Computed values

1. InGaZnO$_4$ (amorphous, quench rate = 3 K/ps), O atom (bonded to 1 In and 3 Zn at 1.94 to 2.23 Å), quenched sample no. 8, free of defects: LAK on r2SCAN geometries (remark: such values missed their lab check; a learned potential made the glass) C_Q(¹⁷O) -2.29 MHz